Calculated properties

Q: What does PET-OMat-S (machine-learned potential) give for rock salt SiC in Fm$\bar{3}$m?
A: The total-energy difference E − E_Pmma is 315.8 meV per atom.

Q: What does PET-OMAD-S (machine-learned potential) give for hexagonal ordered Si$_{0.5}$Ge$_{0.5}$ in P6$_{3}$/mmc?
A: The total-energy difference E − E_Pmma is 263.9 meV per atom.